According to r²SCAN, an O atom (bonded to 3 In; 3.48 Å from the defect) at an O vacancy (charge 0; the missing O was bonded to 2 In and 1 Ga; nearest metals Ga at 1.6 Å, In at 2.2 Å, In at 2.6 Å, Ga at 3.0 Å and In at 3.6 Å) in amorphous In-Ga mixed oxide with a molar In-to-Ga ratio of 3:1 (remark: not checked against measurements; a learned potential made the glass; with the core hole its sign may differ) has an initial-state O 1s core-level binding energy shift relative to the O average in the defect-free film of 0.16 eV and an O 1s binding energy shift in the initial-state approximation, relative to the same atom without the defect of 0.16 eV.
At the r²SCAN level, an O atom (bonded to 2 In and 1 Ga; 3.38 Å from the defect) at interstitial H (charge -1; as a hydroxyl; nearest metals In at 2.6 Å, Ga at 2.7 Å, In at 2.8 Å, In at 2.9 Å and In at 2.9 Å) in amorphous In-Ga-Zn oxide (In:Ga:Zn = 2:2:1) (remark: not checked against measurements; a learned potential made the glass; the structure isn't a minimum in HSE06; metals trap two of the electrons, and in HSE06 such forms are almost never as stable as charge +1; includes a lasting rearrangement of the glass; without the cell's charged background, about 0.2 eV higher per unit of positive charge; with the core hole its sign may differ) shows an initial-state O 1s core-level binding energy shift relative to the O average in the defect-free film of -0.17 eV and an O 1s binding energy shift in the initial-state approximation, relative to the same atom without the defect of -0.48 eV.
At the r²SCAN level, an O atom (bonded to 2 In and 1 Zn; to 3 In and 1 Zn without the defect; 2.57 Å from the defect) at an O vacancy holding one H (charge -1; as H on metal; the missing O was bonded to 2 In and 1 Ga; nearest metals Ga at 1.9 Å, In at 2.2 Å, In at 2.5 Å, In at 3.5 Å and In at 3.7 Å) in non-crystalline In–Ga–Zn oxide with [In]:[Ga]:[Zn] = 3:1:1 (remark: not checked against measurements; a learned potential made the glass; it may ionize in a larger cell; metals trap two of the electrons, and in HSE06 such forms are almost never as stable as charge +1; without the cell's charged background, about 0.2 eV higher per unit of positive charge; with the core hole its sign may differ) shows an initial-state O 1s core-level binding energy shift relative to the O average in the defect-free film of -0.62 eV and an O 1s binding energy shift in the initial-state approximation, relative to the same atom without the defect of -0.21 eV.
According to r²SCAN, an O atom (bonded to 2 In and 2 Zn; 3.63 Å from the defect) (the lower in shift of 2 such) at an O vacancy (charge 0; the missing O was bonded to 2 In and 2 Zn; nearest metals Zn at 1.7 Å, In at 1.8 Å, In at 2.0 Å, Zn at 2.4 Å and Zn at 3.1 Å) in amorphous In-Ga-Zn oxide (In:Ga:Zn = 5:1:6) (remark: not checked against measurements; a learned potential made the glass; with the core hole its sign may differ) has an initial-state O 1s core-level binding energy shift relative to the O average in the defect-free film of 0.03 eV and an O 1s binding energy shift in the initial-state approximation, relative to the same atom without the defect of -0.12 eV.